First-principles data

r²SCAN+rVV10 run on InMnGaF6 (P312) finished: largest spin moment on one atom = 4.444 μB
DFT-PBEsol run on Cu6MnWSe8 (P-4m2) finished: largest spin moment on one atom = 2.918 μB
MVS run on YAB (YAl3B4O12), substitutional Ge impurity at the B site (site 1 of 2), on 1 of 8 sublattice sites (remark: doubtful: differences from other cells or methods may come from unequal k-meshes, smearings or other settings) finished: largest spin moment on one atom = 0.365 μB
r²SCAN+rVV10 run on ZnMn2SnO6 (R3) finished: largest spin moment on one atom = 4.072 μB
PBEsol+SOC run on EuHg (Pm-3m), (110) surface plane, 5.4 Å slab finished: largest spin moment on one atom = 6.611 μB, largest orbital moment on one atom, in size = 0.229 μB
HSEsol run on FeGeOSe (Pca2_1), nanosheet, 1L nanosheet (remark: not the ground state) finished: largest spin moment on one atom = 3.433 μB
DFT (r2SCAN) run on MnZnF4 (Pnc2) (remark: not the ground state) finished: largest spin moment on one atom = 4.398 μB
SCAN+rVV10 run on Mg14CoGe13O42 (R3) finished: largest spin moment on one atom = 3.237 μB
vdW-DF2 run on In2MnNiO6 (P21/c), (010) surface, 8.0 Å film finished: largest spin moment on one atom = 2.751 μB
hybrid DFT (HSE06) run on Ba3ScTi2O9 (P-3m1), neutral O vacancy (next to 1 Sc and 1 Ti), 30-atom cell finished: largest spin moment on one atom = 0.000 μB
DFT (LDA) run on Ge2OF4 (Cc), neutral F vacancy (site 1 of 4), 28-atom cell (remark: doubtful: differences from other cells or methods may come from unequal k-meshes, smearings or other settings) finished: largest spin moment on one atom = 0.329 μB
OFR2 run on Fr2Na3Br5 (C2/m), neutral interstitial O atom, 30-atom supercell (remark: doubtful: differences from other cells or methods may come from unequal k-meshes, smearings or other settings) finished: largest spin moment on one atom = 1.237 μB
hybrid DFT (HSE06) run on KV2Br6 (P-31m) finished: largest spin moment on one atom = 2.379 μB
hybrid DFT (HSE06) run on Ac2CoCuO6 (C2/m), neutral Cu vacancy defect, 40-atom supercell finished: largest spin moment on one atom = 2.083 μB
HSE12s run on BaFeO6I (P312), (11-20) surface, 7.9 Å film (remark: not the ground state) finished: largest spin moment on one atom = 3.326 μB
HISS run on CoPdNi2 (P3m1), (11-20) surface plane, 7.7 Å slab (remark: doubtful: the cells may be in different spin or electronic states, so their differences needn't come from the stated change) finished: largest spin moment on one atom = 2.350 μB